Calculated properties

monoclinic ordered Mg₀.₂₅Cd₀.₅Zn₀.₂₅Te (Cm, #8) by HSE06 → density 5.139 g/cm³, mean distance to the nearest neighbour 2.743 Å, lattice constant a 16.87 Å, lattice constant b 4.538 Å, lattice constant c 7.874 Å, β of the conventional cell 117.8 °
trigonal Ru₂Al₃ (P-3m1, #164) by r2SCAN → lattice constant a 4.188 Å, lattice constant c 5.044 Å, density 6.136 g/cm³, mean distance to the nearest neighbour 2.495 Å